DFT results

[r²SCAN with HSE06 band edges] tetragonal strontium titanium trioxide (I4/mcm), Ce replacing Sr (Ce_Sr) (remark: further charges may be stable; By its imaginary polar vibration the perfect crystal would distort at 0 K, and these numbers are for the undistorted form): emission width at 300 K (hole capture at charge +1) = 0.55 eV
[r²SCAN with HSE06 band edges] Na2PdO2 (Immm), H in an interstitial position (H_i): emission width at 300 K (hole capture at charge 0) = 0.56 eV